PBEsol run on rhombohedral Ga₄InLu₃O₁₂ (space group R3) (remark: doubtful: the cell and its end members may not have kept one structure) finished: mixing energy relative to GaLuO₃ and GaInO₃ in the R3 structure = 3.375 meV atom⁻¹
PBE+D3(BJ) run on orthorhombic Al₂AsIn₂Sb₃ (space group Cmm2) finished: calculated band gap Eg = 0.25 eV
rev-vdW-DF2 run on NbC (space group I4/mmm) finished: N(E) within ~0.4 eV of EF = 0.359 states/eV per atom
r2SCAN run on orthorhombic PdSSe (space group Pca2₁), (100)-oriented surface, 11.7 Å slab (remark: doubtful: it includes the strain energy of another functional's geometry) finished: surface energy σ = 0.57 J m-2
PBE run on orthorhombic Ge₂NiPt (space group Pmn2₁), (100)-oriented surface, 5.5 Å slab finished: vacuum work function = 4.52 eV
PBEsol run on monoclinic Ge₇Si₃ (space group Cm) finished: cell length a = 6.869 Å, lattice parameter b = 3.966 Å, cell length c = 16.34 Å
PBEsol run on trigonal MgO₂Zn (space group P3m1), Ga_Zn (site 3 of 3), 1 out of 9 (remark: doubtful) finished: substitution energy = -0.27 eV
r²SCAN+D3(BJ) run on trigonal S₅SeSn₂Ta (space group P3m1), I_S (site 4 of 5), 1 out of 20 finished: cell length a = 3.620 Å, cell length c = 18.14 Å, average bond length at the dopant site (3 nearest neighbors) = 2.950 Å, ΔV/V (per-atom volumes) = 3.154 %